DFT results

- SnSi3Ge4 [Pmm2], +2% biaxial strain in the (001) plane, other dimensions held: GGA-PBE (remark: without LO-TO splitting) highest-frequency Γ mode without LO–TO splitting 372 cm-1
- TaSi₃CGe₃ [Pmm2]: GGA-PBEsol formation energy 0.24 eV per atom
- Sr2ZrLaO6 [Fm-3m]: MACE-MPA-0 (machine-learned potential) min. optical phonon freq. at Γ (imag. as negative) -211.7 cm-1
- RhNiAl₂ [P4/mmm], +2.4% uniaxial strain along [001]: GGA-PBEsol volume per atom 12.5 A^3/atom